DFT results

| compound | case | functional | remark | result |
|---|---|---|---|---|
| Zn2SnO4 (P4122) with 6.25% Si substitution for Zn (1.5×10²¹ cm⁻³) | supercell with periodic neutral dopants, first shell 4 O, lattice vectors of the undoped host (r2SCAN), local symmetry 2 | r²SCAN | the same calculation in HSE06 missed its lab check; another form is close in energy, and other methods may prefer it | SOC-induced change in the optical effective mass (undoped host, rigid-band approximation, same electron concentration) 0.0 % |
| heavily Si-doped InAlP2 (P-4m2) with 6.25% substitution on the In sublattice (6.8×10²⁰ cm⁻³) | atomically ordered alloy, neutral dopants on a regular lattice, r2SCAN cell of the dopant-free crystal | r²SCAN | the same calculation in HSE06 missed its lab check | SOC-induced change in the optical effective mass (undoped host, rigid-band approximation, same electron concentration) 1 % |
| F-43m CdTe containing 9.0×10²⁰ cm⁻³ of As_Te defects (6.25% of Te sites) | neutral dopant superlattice, r2SCAN+rVV10 cell parameters of the undoped host | r²SCAN | the same calculation in HSE06 missed its lab check | spin-orbit correction to the optical mass of the rigid-band host at equal hole concentration 15 % |
| F-43m CdTe containing 4.5×10²⁰ cm⁻³ of Cu_Cd defects (3.12% of Cd sites) | neutral dopant superlattice, r2SCAN+rVV10 cell parameters of the undoped host | r²SCAN | the same calculation in HSE06 missed its lab check | spin-orbit correction to the optical mass of the rigid-band host at equal hole concentration 8 % |
| Ti-doped In2O3 (Ia-3, 4.8×10²⁰ cm⁻³, 1.56% of In sites substituted) | supercell with periodic neutral dopants, first shell 6 O, lattice vectors of the undoped host (r2SCAN), local symmetry 2 | r²SCAN | the same calculation in HSE06 missed its lab check; another form is close in energy, and other methods may prefer it | SOC-induced change in the optical effective mass (undoped host, rigid-band approximation, same electron concentration) 0.0 % |
| Zn2SnO4 (P4122) with 6.25% Ga substitution for Zn (1.5×10²¹ cm⁻³) | supercell with periodic neutral dopants, first shell 6 O, lattice vectors of the undoped host (r2SCAN), local symmetry 2 | r²SCAN | the same calculation in HSE06 missed its lab check; another form is close in energy, and other methods may prefer it | SOC-induced change in the optical effective mass (undoped host, rigid-band approximation, same electron concentration) 0.0 % |
| Ce-substituted beta-Ga2O3 (C2/m, Ga-site fraction 1.67%, dopant concentration 6.3×10²⁰ cm⁻³) | neutral charge state, periodic dopant images, 6 O nearest neighbours, cell held at the pristine r2SCAN lattice | r²SCAN | the same calculation in HSE06 missed its lab check; dopant states pin the Fermi level, so the carrier count is an estimate | SOC-induced change in the optical effective mass (undoped host, rigid-band approximation, same electron concentration) 0.0 % |
| Si-substituted InAlP2 (P-4m2, 12.5% of the Al sublattice, dopant concentration 1.4×10²¹ cm⁻³) | atomically ordered alloy, neutral dopants on a regular lattice, r2SCAN cell of the dopant-free crystal | r²SCAN | the same calculation in HSE06 missed its lab check | SOC-induced change in the optical effective mass (undoped host, rigid-band approximation, same electron concentration) 1 % |